## Sc$_3$Ag$_4$Ge$_2$ (space group P31m), neutral nitrogen in an interstitial position, calculated in a cell of 27 atoms
r²SCAN results
density of states within about 0.4 eV of the Fermi level: 0.431 states/eV per atom

## KPdH (space group Cmcm), neutral palladium vacancy, calculated in a cell of 36 atoms
PBEsol0 results
theoretical widest gap near the Fermi level: 2.391 eV
theoretical gap between filled and empty levels: 2.391 eV